ωB97X-D3(BJ) predicts that gaseous c-C4H6F2 (name: 1,1-difluorocyclobutane) has a bond distance d(C–F) of 1.368 Å, a minimum C-C bond length of 1.528 Å, a bond length r_max(C–C) of 1.553 Å and a bond distance d(C–H) of 1.090 Å. ωB97X-D3(BJ) predicts that gaseous 1,3,5-C6H3F3 (name: 1,3,5-trifluorobenzene) has a bond distance d(C–F) of 1.342 Å, a bonded C–C distance of 1.384 Å and a bond distance d(C–H) of 1.082 Å. ωB97X-D3(BJ) predicts that gaseous C2F5Cl (name: chloropentafluoroethane) has a bond distance d(C–F) of 1.333 Å, a r(C-C) of 1.555 Å and a bond distance d(C–Cl) of 1.750 Å. ωB97X-D3(BJ) gives gaseous C2F2⁻ (doublet, anion of: difluoroacetylene) a bond distance d(C–F) of 1.388 Å and a r(C-C) of 1.318 Å. ωB97X-D3(BJ) gives gaseous CF3CO⁺ (singlet, cation of: trifluoroacetyl radical) a bond distance d(C–F) of 1.292 Å, a r(C-C) of 1.674 Å and a bond distance d(C–O) of 1.106 Å. ωB97X-D3(BJ) predicts that gaseous CF3CN⁻ (doublet, anion of: trifluoroacetonitrile) has a bond distance d(C–F) of 1.369 Å, a r(C-C) of 1.519 Å and a bond distance d(C–N) of 1.218 Å.